Computed values

r²SCAN+rVV10 gives Mn2TaSe6 [C2/m, #12] a formation energy of -0.7 eV/atom.